First-principles data

1. (100) silicon with a 2×1 dimer reconstruction and every dimer atom singly H-terminated, etch step (*Si)2(*SiH)Si(NH2) + HCl(g) → (*Si)2SiCl(NH2) + *SiH2 (HCl breaking the Si-Si dimer bond), 1.18 nm² surface cell: r2SCAN+rVV10 Si–Cl distance of the newly created bond at the product geometry 2.09 Å, Si–H distance of the newly created bond at the product geometry 1.48 Å